Computed values

Ni<sub>1.25</sub>Mg<sub>0.75</sub>V<sub>2</sub>O<sub>7</sub> (P2<sub>1</sub>/c), chemically disordered alloy / r2SCAN+U / mean sizes of spin moments in atomic spheres (Ni): 1.68 μB
Ni<sub>0.667</sub>Mg<sub>0.333</sub>Ta<sub>2</sub>O<sub>6</sub> (P4<sub>2</sub>/mnm), chemically disordered alloy / r2SCAN+U / mean sizes of spin moments in atomic spheres (Ni): 1.71 μB
Co<sub>0.492</sub>Au<sub>0.508</sub> (Fm-3m), chemically disordered alloy / r²SCAN / mean sizes of spin moments in atomic spheres (Co): 2.06 μB
Cu<sub>0.25</sub>Ag<sub>0.75</sub>CrSe<sub>2</sub> (R3m), chemically disordered alloy / r²SCAN / mean sizes of spin moments in atomic spheres (Cr): 2.93 μB / mean sizes of spin moments in atomic spheres (Se): 0.09 μB
Cu<sub>2</sub>Zn<sub>0.5</sub>Fe<sub>0.5</sub>GeS<sub>4</sub> (I-42m), chemically disordered alloy / r²SCAN / mean sizes of spin moments in atomic spheres (Fe): 3.21 μB
Mg<sub>0.75</sub>Mn<sub>0.25</sub>V<sub>2</sub>O<sub>4</sub> (I4<sub>1</sub>/a), chemically disordered alloy / r2SCAN+U / mean sizes of spin moments in atomic spheres (Mn): 4.00 μB / mean sizes of spin moments in atomic spheres (V): 1.51 μB
MnIr0.25Rh0.75 (Pm-3m), random alloy / r²SCAN / mean sizes of spin moments in atomic spheres (Mn): 3.85 μB / mean sizes of spin moments in atomic spheres (Ir): 0.10 μB / mean sizes of spin moments in atomic spheres (Rh): 0.17 μB
MgTiCrO<sub>4</sub> (P1), chemically disordered alloy / r2SCAN+U / mean sizes of spin moments in atomic spheres (Cr): 2.42 μB / mean sizes of spin moments in atomic spheres (Ti): 0.66 μB